DFT results

Compound & Space group & Case & Theory & Remark & Result \\
\hline
NaCl-type InP & - & Sb incorporated on the P sublattice, substituted fraction x = 1/16 & r2SCAN meta-GGA & - & substitution energy 0.57 eV \\
Au5Cu2 & C2/c & (001) surface, 7.3 Å film & r²SCAN+SOC & doubtful: it includes the strain energy of another functional's geometry & surface energy 1.08 J/m2 \\
(101)-oriented CoRu$_{4}$Hf$_{5}$ surface & No. 123 & 12.5 Å thin film & PET-OMat-S (machine-learned potential) & - & surface energy 2.44 J/m2 \\
CuSc$_{2}$S & - & slab model of the (110) surface, approximately 10 Å thick, indexed in the ordered unit cell, with Al on the outermost Sc sites & r2SCAN meta-GGA & - & work function 3.83 eV \\